Calculated properties

hexagonal La2O3 in P-3m1, Si on La's site next to a vacancy of O, charge +1, at a 4-fold site of O, C1 but nearly Cs symmetry by RPBE at r2SCAN's lattice -> average Si–O bond length over 3 bonds to the defect Si 1.740 angstrom
alpha-aluminum(III) oxide, complex of Si replacing Al and the O self-interstitial, charge -1, C1 symmetry by r2SCAN -> average distance between the defect Si and its 3 neighbouring O atoms in a supercell of 80 lattice sites sampled at a single k-point 1.721 angstrom, average distance between the defect O and its 3 neighbouring Al atoms in a supercell of 80 lattice sites sampled at a single k-point 1.895 angstrom, net μ_spin 0 μ_B